DFT results

## ordered Sn0.5Ge0.25Si0.25 [I-42d]
r2SCAN results
magnetic moment: 0.00 μB/atom

## Ba3Nb4O12 [Im-3m]
r²SCAN+rVV10 results
magnetic moment: 0.00 μB/atom

## LiGe3N4 [Pbca]
r²SCAN+rVV10 results
magnetic moment: 0.00 μB/atom

## BaNd3CuTe4 [R3m]
r2SCAN results
remark: 4f moments left out
magnetic moment: 0.00 μB/atom

## Zr3N4 [Pnma]
r2SCAN results
magnetic moment: 0.00 μB/atom

## Mg24Bi8N7 [Pm-3m]
r2SCAN results
magnetic moment: 0.00 μB/atom

## CoMn2GeTe2 [P6_3/mmc]
r2SCAN results
remark: the magnetic order is undecided
magnetic moment: 1.38 μB/atom

## ordered ScGa0.5Al0.5 [Fm-3m]
r²SCAN+rVV10 results
magnetic moment: 0.00 μB/atom

## Pb2Bi2Te2Se3 [P-3m1]
HSE06+D3 results
magnetic moment: 0.00 μB/atom

## Ba3CaCe4As8 [R-3m]
r²SCAN+rVV10 results
magnetic moment: 0.00 μB/atom

## Li2PtGe2 [R-3m]
r2SCAN results
magnetic moment: 0.00 μB/atom

## Ca11Bi2O11 [Pmna]
rev-vdW-DF2 results
magnetic moment: 0.00 μB/atom

## Na6O(PO4)Cl [F-43m]
r²SCAN+rVV10 results
magnetic moment: 0.00 μB/atom

## hafnium tritelluride (HfTe3) [P2_1/m]
r²SCAN+rVV10 results
magnetic moment: 0.00 μB/atom

## CoZn [I4_1/amd]
r2SCAN results
remark: the magnetic order is undecided
magnetic moment: 0.78 μB/atom

## Ba2SrAg3Cu3Si3Te12 [P1]
r2SCAN results
magnetic moment: 0.00 μB/atom

## KMnCrO4F [Pna2_1]
r2SCAN results
magnetic moment: 0.00 μB/atom

## Rb2HgZn2GeTe6 [P2_1]
r²SCAN+rVV10 results
magnetic moment: 0.00 μB/atom

## Sr4BiAsO [I4mm]
r²SCAN+rVV10 results
magnetic moment: 0.00 μB/atom

## HfV4O12 [Pbcn]
r2SCAN results
magnetic moment: 0.00 μB/atom

## chalcopyrite ZnGeAs2 [I-42d]
r²SCAN+rVV10 results
magnetic moment: 0.00 μB/atom

## RbLi3Lu2O5 [Cmcm]
HSE06 results
magnetic moment: 0.00 μB/atom

## scandium aluminate (ScAlO3) [C2/m]
r²SCAN+rVV10 results
magnetic moment: 0.00 μB/atom

## Ti5Sn2H8 [P4/mmm]
PBEsol results
magnetic moment: 0.00 μB/atom